* Cu3AgCd2Ge2Se4Te4 (P1): HSE06 computed band gap 0.79 eV
* (0 1 0) RhSi2Y2 surface (C2/m, monoclinic), 8.3 Å thick: HSE06 computed band gap 0.00 eV